Calculated properties

In2GaAlP4 (space group P-42c); DFT (r2SCAN); Eb (hydrogenic donor) 29.7 meV; donor Bohr radius 20.8 angstrom; ε_static (point-charge screening) 11.5
CdBeS2 (space group I-42d); DFT (r2SCAN); Eb (hydrogenic donor) 54.7 meV; donor Bohr radius 14.8 angstrom; ε_static (point-charge screening) 8.9
In2WO6 (space group P42/mnm); DFT-LDA; Eb (hydrogenic donor) 15.5 meV; donor Bohr radius 17.5 angstrom; Eb (hydrogenic acceptor) 64.9 meV; effective acceptor Bohr radius aA 4.3 angstrom; ε_static (point-charge screening) 26.2
Na3PO3S (space group R3c); DFT (r2SCAN); Eb (hydrogenic donor) 234.62 meV; donor Bohr radius 5.6 angstrom; ε_static (point-charge screening) 5.9